First-principles data

At the r2SCAN meta-GGA level, MgFe4Al8 (#139) shows a total magnetic moment per atom of 0.57 Bohr magnetons per atom. According to r2SCAN meta-GGA, Mn2Fe4Ga2C (#123) has a cell volume per atom of 12.1 Å3/atom.